Simulation summary

- HoRh3Si2 in P6/mmm: r2SCAN average Bader charge of Ho 1.76 e, average Bader charge of Rh -0.98 e, average Bader charge of Si 0.60 e